Relaxed structures from a DFT study of In on Zn's site next to N on O's site in ZnO (P63mc)

They can include metastable forms and reference structures, such as a clean host or a free molecule. Learned potentials proposed many of the starting structures, and made any amorphous part.

A periodic cell (InNO149Zn149), relaxed in r2SCAN:
300
Lattice="16.1778 0 0 -8.0889 14.0103 0 0 0 15.6339" pbc="T T T"
Zn 3.234 1.848 -0.001
Zn -0.013 1.875 0.01
Zn 6.482 1.875 0.01
Zn 9.71 1.871 0.002
Zn 12.936 1.871 0.002
Zn -1.621 4.67 0.003
Zn 8.089 4.67 0.003
Zn 11.323 4.665 0.002
Zn -3.237 7.459 0.01
Zn 9.705 7.459 0.01
Zn -4.855 10.291 0.04
Zn -1.637 10.285 -0.001
Zn 8.105 10.285 -0.001
Zn -6.459 13.069 0.04
Zn -3.251 13.069 0.04
Zn 0.011 13.083 0.01
Zn 3.234 13.079 0.003
Zn 6.458 13.083 0.01
O -0.007 1.876 1.986
O 3.234 1.87 1.98
O 6.476 1.876 1.986
O 9.707 1.87 1.979
O 12.939 1.87 1.979
O -1.62 4.67 1.979
O 1.616 4.672 1.975
O 4.852 4.673 1.975
O 8.089 4.67 1.979
O 11.323 4.668 1.979
O -3.234 7.464 1.986
O 0 7.471 1.975
O 3.234 7.473 1.975
O 6.468 7.471 1.975
O 9.702 7.464 1.986
O -4.855 10.247 2.032
O -1.618 10.274 1.98
O 1.618 10.274 1.975
O 4.85 10.274 1.975
O 8.086 10.274 1.98
O -6.496 13.091 2.033
O -3.213 13.09 2.032
O 0.008 13.078 1.986
O 3.234 13.078 1.979
O 6.461 13.078 1.986
Zn 1.614 0.946 2.618
Zn 4.855 0.946 2.618
Zn 8.09 0.936 2.607
Zn 11.323 0.934 2.606
Zn 14.556 0.936 2.607
Zn -0.001 3.743 2.607
Zn 3.234 3.738 2.599
Zn 6.469 3.742 2.606
Zn 9.705 3.736 2.606
Zn 12.941 3.737 2.606
Zn -1.614 6.536 2.607
Zn 1.617 6.539 2.603
Zn 4.851 6.539 2.603
Zn 8.082 6.536 2.607
Zn 11.323 6.536 2.607
Zn -3.228 9.332 2.618
Zn 0 9.34 2.599
Zn 3.234 9.339 2.603
Zn 6.468 9.34 2.599
Zn 9.696 9.332 2.618
Zn -4.855 12.143 2.583
Zn -1.607 12.139 2.618
Zn 1.621 12.139 2.607
Zn 4.847 12.139 2.607
Zn 8.076 12.139 2.618
O 1.614 0.942 4.599
O 4.854 0.942 4.599
O 8.091 0.936 4.585
O 11.323 0.934 4.584
O 14.555 0.936 4.585
O -0.001 3.741 4.584
O 3.234 3.743 4.578
O 6.469 3.741 4.584
O 9.705 3.736 4.584
O 12.941 3.737 4.584
O -1.615 6.537 4.584
O 1.618 6.539 4.581
O 4.851 6.539 4.581
O 8.083 6.537 4.584
O 11.323 6.534 4.585
O -3.231 9.335 4.599
O 0.004 9.337 4.578
O 3.234 9.339 4.581
O 6.464 9.337 4.578
O 9.7 9.335 4.599
O -4.855 12.142 4.584
O -1.611 12.141 4.599
O 1.62 12.14 4.584
O 4.849 12.14 4.584
O 8.08 12.141 4.599
Zn -0.007 1.873 5.208
Zn 3.234 1.878 5.207
Zn 6.476 1.873 5.208
Zn 9.708 1.87 5.211
Zn 12.938 1.87 5.21
Zn -1.62 4.67 5.21
Zn 1.618 4.673 5.209
Zn 4.851 4.673 5.209
Zn 8.088 4.67 5.21
Zn 11.323 4.668 5.21
Zn -3.236 7.465 5.208
Zn 0.001 7.472 5.21
Zn 3.234 7.472 5.209
Zn 6.467 7.472 5.209
Zn 9.704 7.465 5.208
Zn -4.855 10.276 5.2
Zn -1.611 10.27 5.206
Zn 1.618 10.272 5.21
Zn 4.85 10.272 5.21
Zn 8.079 10.27 5.207
Zn -6.471 13.076 5.2
Zn -3.238 13.076 5.2
Zn 0.006 13.079 5.208
Zn 3.234 13.077 5.21
Zn 6.462 13.079 5.208
O -0.009 1.874 7.186
O 3.234 1.878 7.185
O 6.477 1.874 7.186
O 9.708 1.87 7.188
O 12.938 1.87 7.188
O -1.62 4.67 7.188
O 1.617 4.672 7.188
O 4.851 4.672 7.188
O 8.088 4.67 7.188
O 11.323 4.667 7.188
O -3.236 7.463 7.186
O 0.001 7.472 7.188
O 3.234 7.472 7.188
O 6.467 7.472 7.188
O 9.704 7.463 7.186
O -4.855 10.273 7.192
O -1.61 10.269 7.185
O 1.618 10.272 7.188
O 4.851 10.272 7.188
O 8.079 10.269 7.185
O -6.473 13.077 7.192
O -3.236 13.077 7.192
O 0.008 13.08 7.186
O 3.234 13.077 7.188
O 6.461 13.08 7.186
Zn 1.614 0.945 7.791
Zn 4.854 0.945 7.791
Zn 8.091 0.936 7.812
Zn 11.323 0.934 7.814
Zn 14.555 0.936 7.812
Zn -0.001 3.741 7.813
Zn 3.234 3.742 7.819
Zn 6.469 3.74 7.813
Zn 9.705 3.736 7.814
Zn 12.941 3.736 7.815
Zn -1.615 6.536 7.813
Zn 1.618 6.539 7.817
Zn 4.851 6.539 7.817
Zn 8.084 6.536 7.813
Zn 11.323 6.534 7.812
Zn -3.228 9.333 7.791
Zn 0.004 9.337 7.819
Zn 3.234 9.339 7.817
Zn 6.465 9.337 7.82
Zn 9.697 9.333 7.791
Zn -4.855 12.142 7.805
Zn -1.608 12.139 7.791
Zn 1.62 12.14 7.813
Zn 4.849 12.14 7.813
Zn 8.077 12.139 7.791
O 8.089 0.935 9.79
O 11.323 0.934 9.792
O 14.557 0.935 9.79
O 1.614 0.955 9.773
O 4.854 0.954 9.773
O -0.001 3.742 9.791
O 3.234 3.739 9.798
O 6.469 3.742 9.791
O 9.705 3.736 9.792
O 12.941 3.736 9.792
O -1.614 6.536 9.791
O 1.617 6.539 9.795
O 4.851 6.539 9.795
O 8.082 6.536 9.791
O 11.323 6.536 9.79
O -3.22 9.328 9.773
O 0.001 9.339 9.798
O 3.234 9.339 9.795
O 6.467 9.339 9.798
O 9.688 9.328 9.773
O -4.855 12.142 9.809
O -1.6 12.134 9.773
O 1.621 12.139 9.791
O 4.847 12.139 9.791
O 8.069 12.134 9.773
Zn -4.855 10.239 10.339
Zn -6.503 13.094 10.339
Zn -3.207 13.094 10.339
Zn -0.008 1.876 10.412
Zn 3.234 1.871 10.419
Zn 6.476 1.876 10.412
Zn 9.707 1.869 10.42
Zn 12.939 1.869 10.42
Zn -1.62 4.67 10.419
Zn 1.616 4.672 10.423
Zn 4.852 4.672 10.423
Zn 8.088 4.669 10.419
Zn 11.323 4.668 10.42
Zn -3.234 7.463 10.412
Zn 0 7.471 10.423
Zn 3.234 7.472 10.423
Zn 6.468 7.471 10.423
Zn 9.702 7.463 10.412
Zn -1.617 10.273 10.419
Zn 1.618 10.274 10.423
Zn 4.85 10.274 10.423
Zn 8.085 10.273 10.419
Zn 0.008 13.078 10.413
Zn 3.234 13.078 10.419
Zn 6.46 13.078 10.412
O -4.855 10.186 12.327
O -6.548 13.12 12.327
O -3.161 13.12 12.327
O -0.019 1.881 12.389
O 3.234 1.853 12.4
O 6.488 1.881 12.389
O 9.71 1.871 12.396
O 12.936 1.871 12.396
O -1.622 4.669 12.396
O 1.618 4.668 12.402
O 4.85 4.668 12.402
O 8.09 4.669 12.396
O 11.323 4.665 12.396
O -3.235 7.45 12.389
O 9.703 7.45 12.389
O -0.002 7.475 12.402
O 3.234 7.472 12.4
O 6.471 7.475 12.402
O -1.632 10.282 12.4
O 1.614 10.274 12.402
O 4.854 10.274 12.402
O 8.1 10.282 12.4
O 0.019 13.085 12.389
O 3.234 13.079 12.396
O 6.449 13.086 12.389
Zn 8.097 0.94 13.03
Zn 11.323 0.935 13.028
Zn 14.549 0.94 13.03
Zn 1.587 0.976 13.043
Zn 4.881 0.976 13.043
Zn -0.006 3.745 13.031
Zn 3.234 3.732 13.031
Zn 6.474 3.745 13.031
Zn 9.706 3.736 13.028
Zn 12.94 3.736 13.028
Zn -1.614 6.53 13.031
Zn 1.617 6.538 13.029
Zn 4.852 6.539 13.029
Zn 8.082 6.53 13.031
Zn 11.323 6.527 13.03
Zn -3.215 9.294 13.043
Zn -0.005 9.342 13.031
Zn 3.234 9.34 13.029
Zn 6.473 9.342 13.031
Zn 9.683 9.294 13.044
Zn -1.568 12.146 13.044
Zn 1.626 12.142 13.031
Zn 4.842 12.142 13.031
Zn 8.037 12.147 13.043
In -4.855 12.142 13.077
O 8.095 0.939 15.006
O 11.323 0.934 15.005
O 14.551 0.939 15.006
O 1.594 0.951 15.008
O 4.875 0.951 15.008
O -0.004 3.742 15.006
O 3.234 3.728 15.006
O 6.473 3.742 15.006
O 9.706 3.736 15.005
O 12.941 3.736 15.005
O -1.616 6.533 15.006
O 1.616 6.538 15.005
O 4.852 6.538 15.005
O 8.085 6.533 15.006
O 11.323 6.529 15.006
O -3.234 9.313 15.008
O -0.009 9.345 15.006
O 3.234 9.341 15.005
O 6.477 9.345 15.006
O 9.702 9.313 15.008
O 1.622 12.143 15.006
O 4.846 12.143 15.006
O -1.594 12.154 15.008
O 8.062 12.154 15.008
N -4.855 12.143 15.121
Zn 1.619 4.668 15.631
Zn 4.85 4.668 15.631
Zn -0.003 7.476 15.631
Zn 3.234 7.473 15.632
Zn 6.471 7.476 15.631
Zn 1.613 10.274 15.631
Zn 4.855 10.274 15.631

A periodic cell (InNO149Zn149, charge +1, net moment 1 μB), relaxed in HSEsol:
300
Lattice="16.0773 0 0 -8.0386 13.9233 0 0 0 15.5023" pbc="T T T"
Zn -0.01 1.867 0.011
Zn 3.215 1.865 0.021
Zn 6.44 1.867 0.011
Zn -1.61 4.643 -0.001
Zn 1.608 4.644 0
Zn 4.822 4.644 0
Zn 8.04 4.643 -0.001
Zn 0.005 7.426 0
Zn 6.425 7.426 -0.001
Zn -4.823 10.175 0.041
Zn -1.605 10.21 0.003
Zn 1.61 10.211 -0.001
Zn 4.82 10.211 -0.001
Zn 8.035 10.21 0.002
Zn 0.008 12.999 0.006
Zn 6.422 12.999 0.005
Zn -6.475 13.027 0.064
Zn -3.172 13.027 0.064
O 0.003 1.855 1.971
O 3.215 1.852 1.98
O 6.427 1.855 1.971
O 9.645 1.857 1.958
O 12.862 1.857 1.958
O -1.609 4.643 1.961
O 1.608 4.64 1.962
O 4.822 4.64 1.962
O 8.038 4.643 1.961
O 11.253 4.646 1.955
O -3.217 7.437 1.955
O -0.001 7.428 1.962
O 3.215 7.426 1.96
O 6.43 7.428 1.961
O 9.646 7.437 1.954
O -4.824 10.213 1.983
O -1.615 10.214 1.965
O 1.606 10.212 1.961
O 4.824 10.212 1.961
O 8.045 10.213 1.964
O -6.432 12.997 2.004
O -3.215 12.997 2.004
O -0.005 12.994 1.967
O 3.215 12.996 1.959
O 6.435 12.994 1.966
Zn 1.605 0.938 2.614
Zn 4.824 0.938 2.614
Zn 8.041 0.93 2.584
Zn 11.253 0.93 2.577
Zn 14.466 0.93 2.584
Zn -0.001 3.717 2.583
Zn 3.215 3.718 2.586
Zn 6.431 3.717 2.583
Zn 9.648 3.714 2.576
Zn 12.859 3.714 2.576
Zn -1.609 6.499 2.575
Zn 1.608 6.498 2.579
Zn 4.822 6.498 2.579
Zn 8.039 6.5 2.575
Zn 11.253 6.501 2.572
Zn -3.212 9.281 2.605
Zn 0.001 9.282 2.579
Zn 3.215 9.282 2.578
Zn 6.429 9.282 2.578
Zn 9.642 9.281 2.605
Zn -4.824 12.067 2.621
Zn -1.6 12.063 2.608
Zn 1.61 12.068 2.581
Zn 4.82 12.068 2.58
Zn 8.03 12.063 2.608
O 8.039 0.928 4.547
O 11.253 0.928 4.54
O 14.468 0.928 4.547
O 0 3.712 4.546
O 3.215 3.711 4.549
O 6.429 3.712 4.546
O 9.646 3.713 4.54
O 12.861 3.713 4.54
O -1.609 6.498 4.54
O 1.608 6.496 4.543
O 4.822 6.496 4.543
O 8.039 6.498 4.539
O 11.253 6.498 4.537
O -0.001 9.282 4.543
O 3.215 9.281 4.542
O 6.431 9.282 4.542
O 1.607 12.067 4.544
O 4.823 12.067 4.544
O 1.607 0.923 4.575
O 4.822 0.923 4.575
O -3.22 9.284 4.567
O 9.65 9.284 4.567
O -4.824 12.062 4.584
O -1.612 12.067 4.57
O 8.041 12.067 4.57
Zn -0.007 1.86 5.168
Zn 3.215 1.863 5.176
Zn 6.437 1.86 5.168
Zn 9.648 1.858 5.16
Zn 12.858 1.858 5.16
Zn -1.609 4.64 5.157
Zn 1.607 4.642 5.163
Zn 4.823 4.642 5.163
Zn 8.039 4.64 5.157
Zn 11.253 4.64 5.157
Zn -3.216 7.416 5.161
Zn 0.001 7.424 5.158
Zn 3.215 7.425 5.16
Zn 6.429 7.424 5.157
Zn 9.645 7.416 5.161
Zn -4.824 10.207 5.199
Zn -1.601 10.206 5.171
Zn 1.609 10.209 5.159
Zn 4.82 10.209 5.159
Zn 8.031 10.206 5.17
Zn -6.432 12.993 5.197
Zn -3.216 12.993 5.198
Zn 0.006 12.998 5.167
Zn 3.215 12.996 5.159
Zn 6.423 12.998 5.167
O -0.004 1.855 7.133
O 3.215 1.858 7.141
O 6.433 1.855 7.133
O 9.647 1.856 7.124
O 12.86 1.856 7.124
O -1.609 4.637 7.122
O 1.608 4.639 7.128
O 4.822 4.639 7.128
O 8.038 4.636 7.121
O 11.253 4.638 7.122
O -3.215 7.415 7.128
O 0.001 7.423 7.123
O 3.215 7.424 7.125
O 6.428 7.423 7.122
O 9.644 7.415 7.127
O -1.602 10.206 7.137
O 1.609 10.21 7.124
O 4.82 10.21 7.124
O 8.03 10.206 7.136
O 0.003 12.996 7.132
O 3.215 12.996 7.124
O 6.426 12.996 7.132
O -4.824 10.206 7.181
O -6.424 12.986 7.175
O -3.224 12.986 7.175
Zn 1.604 0.94 7.745
Zn 4.825 0.94 7.745
Zn 8.044 0.93 7.745
Zn 11.253 0.928 7.742
Zn 14.462 0.93 7.745
Zn -0.001 3.715 7.742
Zn 3.215 3.719 7.75
Zn 6.431 3.715 7.742
Zn 9.646 3.711 7.74
Zn 12.861 3.711 7.74
Zn -1.601 6.489 7.739
Zn 1.609 6.496 7.743
Zn 4.82 6.496 7.743
Zn 8.03 6.489 7.739
Zn 11.253 6.488 7.743
Zn -3.195 9.262 7.732
Zn 0.012 9.274 7.744
Zn 3.215 9.279 7.741
Zn 6.417 9.274 7.744
Zn 9.624 9.262 7.731
Zn -1.592 12.061 7.744
Zn 1.613 12.064 7.742
Zn 4.816 12.064 7.742
Zn 8.021 12.061 7.744
Zn -4.824 12.061 7.789
O 1.608 0.935 9.717
O 4.822 0.935 9.717
O 8.04 0.928 9.711
O 11.253 0.928 9.707
O 14.467 0.929 9.711
O 0.002 3.714 9.707
O 3.215 3.712 9.717
O 6.427 3.714 9.707
O 9.645 3.713 9.706
O 12.861 3.713 9.706
O -1.597 6.49 9.704
O 1.61 6.494 9.708
O 4.819 6.494 9.708
O 8.026 6.489 9.703
O 11.253 6.497 9.71
O -3.194 9.262 9.714
O 0.009 9.274 9.71
O 3.214 9.277 9.707
O 6.419 9.274 9.709
O 9.621 9.261 9.712
O -1.593 12.059 9.716
O 1.612 12.062 9.707
O 4.817 12.062 9.707
O 8.023 12.059 9.716
O -4.824 12.032 9.822
Zn -4.826 10.126 10.222
Zn -0.012 1.865 10.324
Zn 3.215 1.865 10.334
Zn 6.441 1.865 10.324
Zn 9.65 1.859 10.326
Zn 12.857 1.859 10.326
Zn -1.607 4.635 10.325
Zn 1.606 4.642 10.329
Zn 4.823 4.642 10.328
Zn 8.037 4.634 10.325
Zn 11.253 4.635 10.327
Zn -3.204 7.391 10.33
Zn 0.006 7.418 10.328
Zn 3.215 7.424 10.326
Zn 6.423 7.418 10.328
Zn 9.633 7.391 10.328
Zn -1.584 10.204 10.33
Zn 1.614 10.208 10.328
Zn 4.814 10.208 10.327
Zn 8.012 10.204 10.329
Zn -6.476 13.014 10.289
Zn -3.172 13.014 10.289
Zn 0.019 13 10.325
Zn 3.215 12.997 10.325
Zn 6.41 13 10.325
O -0.023 1.874 12.29
O 3.215 1.852 12.305
O 6.452 1.874 12.291
O 9.651 1.863 12.291
O 12.855 1.863 12.291
O -1.609 4.634 12.289
O 1.608 4.638 12.296
O 4.822 4.638 12.296
O 8.039 4.634 12.289
O 11.253 4.642 12.291
O -3.193 7.386 12.291
O 0.007 7.422 12.295
O 3.215 7.425 12.292
O 6.423 7.422 12.294
O 9.623 7.385 12.29
N -4.823 10.098 12.305
O -1.573 10.217 12.296
O 1.616 10.214 12.293
O 4.814 10.214 12.293
O 8.002 10.217 12.295
O 0.023 13.008 12.291
O 3.215 13.003 12.29
O 6.406 13.009 12.291
O -6.507 13.057 12.287
O -3.141 13.057 12.287
Zn 8.053 0.939 12.918
Zn 11.253 0.933 12.913
Zn 14.453 0.939 12.918
Zn 1.576 1.006 12.937
Zn 4.854 1.006 12.937
Zn -0.005 3.727 12.919
Zn 3.215 3.724 12.919
Zn 6.435 3.727 12.919
Zn 9.649 3.716 12.912
Zn 12.858 3.716 12.912
Zn -1.586 6.477 12.92
Zn 1.614 6.494 12.914
Zn 4.816 6.494 12.914
Zn 8.016 6.477 12.92
Zn 11.254 6.494 12.911
Zn -3.154 9.236 12.882
Zn 9.582 9.235 12.879
Zn 0.028 9.271 12.92
Zn 3.215 9.278 12.915
Zn 6.401 9.271 12.919
In -4.824 12.07 12.905
Zn -1.537 12.062 12.927
Zn 1.623 12.066 12.915
Zn 4.806 12.067 12.915
Zn 7.967 12.062 12.927
O 9.65 9.295 14.85
O 1.608 0.932 14.892
O 4.822 0.931 14.892
O 8.035 0.929 14.882
O 11.254 0.929 14.878
O 14.472 0.929 14.882
O 0 3.715 14.882
O 3.215 3.71 14.882
O 6.43 3.715 14.882
O 9.645 3.717 14.877
O 12.862 3.716 14.877
O -1.605 6.501 14.883
O 1.608 6.497 14.878
O 4.822 6.498 14.878
O 8.036 6.502 14.883
O 11.254 6.508 14.876
O -3.219 9.294 14.853
O -0.002 9.285 14.883
O 3.215 9.283 14.879
O 6.433 9.285 14.883
O -1.616 12.072 14.884
O 1.606 12.067 14.88
O 4.824 12.067 14.879
O 8.046 12.072 14.883
O -4.824 12.091 14.964
Zn 9.648 1.86 15.497
Zn 12.859 1.86 15.497
Zn 11.254 4.646 15.493
Zn -3.213 7.426 15.494
Zn 3.215 7.426 15.499
Zn 9.643 7.427 15.493
Zn 3.215 12.998 15.499

A periodic cell (InNO149Zn149), relaxed in HSEsol:
300
Lattice="16.0773 0 0 -8.0386 13.9233 0 0 0 15.5023" pbc="T T T"
Zn -0.012 1.863 0.007
Zn 6.441 1.863 0.007
Zn 9.649 1.859 0
Zn 12.856 1.859 0
Zn -1.611 4.641 0
Zn 8.039 4.641 0.001
Zn 11.253 4.637 0
Zn -3.217 7.413 0.007
Zn 9.645 7.413 0.007
Zn -4.825 10.224 0.039
Zn -6.42 12.988 0.038
Zn -3.229 12.988 0.038
Zn 0.01 13.002 0.007
Zn 3.214 12.997 0.001
Zn 6.418 13.002 0.007
O -0.007 1.864 1.971
O 3.214 1.858 1.966
O 6.436 1.864 1.971
O 9.647 1.858 1.964
O 12.858 1.858 1.964
O -1.61 4.641 1.964
O 1.606 4.643 1.96
O 4.822 4.643 1.96
O 8.038 4.641 1.964
O 11.253 4.639 1.964
O -3.214 7.417 1.971
O 0 7.425 1.96
O 3.214 7.426 1.961
O 6.428 7.425 1.96
O 9.642 7.417 1.971
O -4.825 10.183 2.018
O -1.608 10.21 1.966
O 1.608 10.21 1.96
O 4.82 10.21 1.96
O 8.036 10.21 1.966
O -6.456 13.009 2.018
O -3.193 13.009 2.018
O 0.008 12.997 1.971
O 3.214 12.997 1.964
O 6.42 12.997 1.971
Zn 1.603 0.94 2.594
Zn 4.825 0.94 2.594
Zn 8.039 0.93 2.584
Zn 11.253 0.928 2.582
Zn 14.466 0.93 2.583
Zn -0.001 3.719 2.583
Zn 3.214 3.715 2.576
Zn 6.429 3.719 2.583
Zn 9.645 3.713 2.582
Zn 12.86 3.713 2.582
Zn -1.604 6.496 2.583
Zn 1.607 6.499 2.579
Zn 4.821 6.499 2.579
Zn 8.032 6.496 2.583
Zn 11.253 6.495 2.584
Zn -3.208 9.274 2.594
Zn 0 9.282 2.576
Zn 3.214 9.281 2.579
Zn 6.428 9.282 2.576
Zn 9.636 9.274 2.594
Zn -4.824 12.067 2.557
Zn -1.597 12.064 2.594
Zn 1.611 12.064 2.583
Zn 4.817 12.064 2.583
Zn 8.026 12.064 2.594
O 8.041 0.93 4.548
O 11.253 0.928 4.547
O 14.465 0.931 4.548
O -0.001 3.718 4.548
O 3.214 3.719 4.542
O 6.429 3.717 4.548
O 9.645 3.713 4.547
O 12.861 3.713 4.547
O -1.605 6.496 4.548
O 1.608 6.499 4.545
O 4.821 6.499 4.545
O 8.033 6.496 4.548
O 11.253 6.494 4.548
O 0.004 9.279 4.542
O 3.214 9.281 4.545
O 6.424 9.279 4.542
O -4.824 12.067 4.547
O 1.61 12.064 4.548
O 4.818 12.064 4.548
O 1.604 0.936 4.562
O 4.824 0.936 4.562
O -3.211 9.277 4.562
O 9.639 9.277 4.562
O -1.601 12.065 4.562
O 8.029 12.065 4.562
Zn -0.007 1.862 5.163
Zn 3.214 1.866 5.161
Zn 6.436 1.862 5.163
Zn 9.647 1.858 5.165
Zn 12.858 1.858 5.165
Zn -1.61 4.641 5.165
Zn 1.607 4.644 5.164
Zn 4.821 4.644 5.164
Zn 8.038 4.641 5.165
Zn 11.253 4.639 5.165
Zn -3.216 7.418 5.163
Zn 0.001 7.426 5.164
Zn 3.214 7.426 5.164
Zn 6.427 7.426 5.164
Zn 9.644 7.418 5.163
Zn -4.825 10.212 5.154
Zn -1.601 10.206 5.161
Zn 1.608 10.209 5.164
Zn 4.82 10.208 5.164
Zn 8.029 10.206 5.162
Zn -6.431 12.994 5.154
Zn -3.218 12.994 5.154
Zn 0.006 12.998 5.163
Zn 3.214 12.996 5.165
Zn 6.422 12.998 5.163
O -0.009 1.862 7.128
O 3.214 1.866 7.127
O 6.437 1.862 7.128
O 9.648 1.858 7.129
O 12.858 1.858 7.129
O -1.61 4.641 7.129
O 1.607 4.643 7.13
O 4.821 4.643 7.13
O 8.038 4.641 7.129
O 11.253 4.638 7.129
O -3.216 7.417 7.128
O 0.001 7.425 7.13
O 3.214 7.426 7.13
O 6.427 7.425 7.13
O 9.644 7.417 7.128
O -4.825 10.209 7.133
O -1.601 10.206 7.127
O 1.608 10.209 7.13
O 4.82 10.209 7.13
O 8.029 10.206 7.127
O -6.434 12.996 7.133
O -3.215 12.996 7.133
O 0.007 12.999 7.128
O 3.214 12.996 7.129
O 6.421 12.999 7.128
Zn 1.604 0.939 7.724
Zn 4.824 0.939 7.725
Zn 8.041 0.93 7.744
Zn 11.253 0.928 7.747
Zn 14.464 0.931 7.744
Zn -0.001 3.717 7.746
Zn 6.429 3.717 7.746
Zn 9.645 3.713 7.747
Zn 12.86 3.713 7.747
Zn -1.605 6.496 7.746
Zn 1.608 6.498 7.749
Zn 4.821 6.498 7.749
Zn 8.034 6.496 7.746
Zn 11.253 6.493 7.744
Zn -3.209 9.275 7.725
Zn 3.214 9.281 7.749
Zn 9.637 9.275 7.725
Zn -4.825 12.067 7.736
Zn -1.599 12.063 7.725
Zn 1.61 12.065 7.746
Zn 4.818 12.065 7.746
Zn 8.027 12.064 7.725
Zn 3.214 3.719 7.751
Zn 0.004 9.279 7.751
Zn 6.425 9.279 7.751
O 1.604 0.947 9.693
O 4.824 0.947 9.693
O 8.039 0.929 9.709
O 11.253 0.928 9.712
O 14.466 0.929 9.709
O -0.001 3.719 9.71
O 3.214 3.716 9.717
O 6.429 3.719 9.711
O 9.645 3.713 9.712
O 12.86 3.713 9.712
O -1.604 6.495 9.711
O 1.607 6.498 9.715
O 4.821 6.498 9.715
O 8.032 6.495 9.711
O 11.253 6.495 9.709
O -3.202 9.271 9.693
O 0.001 9.281 9.717
O 3.214 9.281 9.715
O 6.427 9.281 9.717
O 9.63 9.271 9.693
O -4.825 12.067 9.726
O -1.592 12.059 9.693
O 1.611 12.064 9.71
O 4.817 12.064 9.711
O 8.02 12.059 9.693
Zn -0.007 1.864 10.323
Zn 3.214 1.859 10.328
Zn 6.436 1.864 10.323
Zn 9.647 1.857 10.33
Zn 12.859 1.858 10.33
Zn -1.61 4.641 10.33
Zn 1.606 4.643 10.333
Zn 4.822 4.643 10.334
Zn 8.038 4.641 10.33
Zn 11.253 4.639 10.33
Zn -3.214 7.417 10.323
Zn 0 7.425 10.334
Zn 3.214 7.426 10.333
Zn 6.428 7.425 10.333
Zn 9.642 7.417 10.323
Zn -4.825 10.178 10.253
Zn -1.607 10.209 10.328
Zn 1.608 10.21 10.333
Zn 4.82 10.21 10.333
Zn 8.035 10.209 10.328
Zn -6.461 13.012 10.253
Zn -3.189 13.011 10.253
Zn 0.008 12.997 10.323
Zn 3.214 12.996 10.33
Zn 6.42 12.997 10.323
O -4.825 10.131 12.228
O -6.501 13.035 12.228
O -3.148 13.035 12.228
O 3.214 1.842 12.297
O -0.018 1.869 12.287
O 6.446 1.869 12.287
O 9.65 1.859 12.294
O 12.856 1.859 12.294
O -1.612 4.64 12.294
O 1.608 4.639 12.299
O 4.821 4.639 12.299
O 8.04 4.64 12.294
O 11.253 4.636 12.294
O -3.215 7.405 12.287
O -0.002 7.428 12.299
O 3.214 7.426 12.298
O 6.431 7.428 12.299
O 9.643 7.405 12.287
O -1.622 10.218 12.297
O 1.604 10.211 12.299
O 4.824 10.211 12.299
O 8.05 10.218 12.297
O 0.018 13.004 12.287
O 3.214 12.998 12.294
O 6.411 13.004 12.287
Zn 8.046 0.934 12.918
Zn 11.253 0.929 12.916
Zn 14.459 0.934 12.918
Zn 1.579 0.968 12.931
Zn 4.849 0.968 12.931
Zn -0.006 3.721 12.919
Zn 3.214 3.709 12.919
Zn 6.434 3.721 12.919
Zn 9.646 3.712 12.916
Zn 12.86 3.713 12.916
Zn -1.604 6.49 12.919
Zn 1.607 6.498 12.917
Zn 4.822 6.498 12.917
Zn 8.033 6.49 12.919
Zn 11.253 6.487 12.918
Zn -3.196 9.239 12.931
Zn 9.624 9.239 12.931
Zn -0.005 9.284 12.919
Zn 3.214 9.282 12.917
Zn 6.433 9.284 12.919
Zn -1.561 12.071 12.931
Zn 1.615 12.067 12.919
Zn 4.813 12.067 12.919
Zn 7.989 12.071 12.931
In -4.824 12.067 12.969
O 1.585 0.945 14.882
O 4.844 0.945 14.882
O 8.045 0.933 14.881
O 11.253 0.929 14.88
O 14.461 0.933 14.881
O -0.004 3.718 14.881
O 3.214 3.705 14.881
O 6.433 3.718 14.881
O 9.645 3.713 14.88
O 12.86 3.713 14.88
O -1.606 6.493 14.881
O 1.606 6.498 14.881
O 4.822 6.498 14.881
O 8.035 6.493 14.881
O 11.253 6.489 14.881
O -3.213 9.255 14.882
O -0.008 9.287 14.881
O 3.214 9.283 14.881
O 6.437 9.287 14.881
O 9.641 9.255 14.883
O -1.584 12.078 14.882
O 1.612 12.067 14.881
O 4.816 12.067 14.881
O 8.012 12.078 14.882
N -4.824 12.067 14.99
Zn 3.214 1.837 15.5
Zn 1.608 4.638 15.497
Zn 4.82 4.639 15.497
Zn -0.003 7.429 15.497
Zn 3.214 7.426 15.498
Zn 6.431 7.429 15.497
Zn -1.626 10.22 15.5
Zn 1.603 10.211 15.497
Zn 4.825 10.21 15.497
Zn 8.054 10.221 15.5
